formula	functional	result
Fm-3m ThO2(110) with a P-4m2 HgCdTe2(100) [zincblende (110)] overlayer	r2SCAN+rVV10 with HSE06 band edges	valence-band offset (HgCdTe2 minus ThO2) 1.95 eV; conduction-band offset (HgCdTe2 minus ThO2) -3.65 eV
R-3c Al2O3(01-12) with a Pnma Mg2SiO4(010) overlayer	r2SCAN+rVV10 with HSE06 band edges	valence-band offset (Mg2SiO4 minus Al2O3) 0.390 eV; conduction-band offset (Mg2SiO4 minus Al2O3) -1.02 eV